PET-MAD-S 1.6 (machine-learned potential) run on tetragonal MgCd2S2Se in No. 119, +2.4% biaxial strain in (001), no Poisson relaxation finished: energy relative to the unstrained cell = 10.42 meV/atom, mean in-plane stress, positive in tension = 2.606 GPa
SevenNet-l3i5 (machine-learned potential) run on Hg2OS in Cm (remark: without LO-TO splitting) finished: highest zone-center phonon = 373 cm⁻¹
AM05 run on rhombohedral In3BAsSb3 in No. 160 finished: density of states within about 0.2 eV of the Fermi level = 0.083 states/eV per atom
r2SCAN run on tetragonal LaCoAl5 in No. 123, pressurized to 3 GPa finished: volume = 17.9 Å³ per atom
DD-PBE0 run on HgPSeS2 in C2/m finished: theoretical smallest direct gap = 1.774 eV
PBEsol run on monoclinic NaScSTe in No. 9 (remark: doubtful: it relaxed to a cell whose proportions differ from the given one's by over 8%) finished: hole mass (harmonic mean over directions) = 0.550 m_e, shear modulus (Hill average) = 18.92 GPa, Young's modulus (Hill average) = 46.97 GPa, Poisson's ratio (Hill average) = 0.241, longitudinal speed of sound in a polycrystal = 3.822 km/s
r2SCAN run on Ag2ZnSnS4 in I-42m, +0.5% biaxial strain in the (110) plane finished: lowest optical phonon at the zone centre (negative if imaginary) = 44.43 cm⁻¹
HSE06 run on tetragonal Mg2CdZnTe4 in No. 115, +1% (110) biaxial strain finished: theoretical smallest direct gap = 2.320 eV